Computed values

| Compound | Space group | System | Method | Remark | Electron affinity (EA) [eV] |
|---|---|---|---|---|---|
| Cd2P2Ra(11-20) | #164 | 8.8 Å thick film | BEEF-vdW | - | 3.41 |
| GeLi2RaSe4(1 0 0) | #121 | 7.0 Å thick film | r2SCAN meta-GGA | - | 3.53 |
| InAl2As2Sb | I-4m2 | (100) surface, 8.5 Å film | DFT (PBEsol) | - | 4.14 |
| CsSbSn(11-20) | #186 | 6.7 Å thick film | HSE06 hybrid DFT | - | 2.05 |
| Ag2BrCl(1 0 0) | #42 | 11.2 Å thick film | r2SCAN meta-GGA | - | 4.35 |
| BiSF | - | sheet | HSEsol | doubtful | 4.94 |
| Al3PAs2 | Imm2 | (010) surface, 17.9 Å film | PBE0@PBE | - | 3.89 |
| InGa2As2Sb | I-4m2 | (100) surface, 6.3 Å film | DFT-LDA | - | 4.70 |
| AgAlO2(1 0 0) | #33 | 13.4 Å thick film | DFT-LDA | - | 5.07 |
| Li2O | - | (311)-cut slab, about 14 Å thick, with sodium in place of the outermost lithium | HSE06 hybrid DFT | - | 1.09 |
| FeAsTe | P21/c | (010) surface, 9.1 Å film | v2-sregTM | - | 5.00 |
| Li2S3Te(0 0 1) | #14 | 7.7 Å thick film | DFT (PBEsol) | - | 4.40 |
| Mg5Se4Te | I-4m2 | (100) surface, 4.3 Å film | MS0 | - | 2.84 |
| AlO3Si | - | (10-10)-cut slab, ~8 Å thick, indexed on the ordered crystal's axes, outermost O replaced by S | rVV10 | - | 2.80 |
| Ga5As3Sb2 | I-4m2 | (100) surface, 8.3 Å film | HSE06 hybrid DFT | - | 3.85 |
| NaSSeY(11-20) | #160 | 8.0 Å thick film | r²SCAN+D3(BJ)-ATM | - | 2.53 |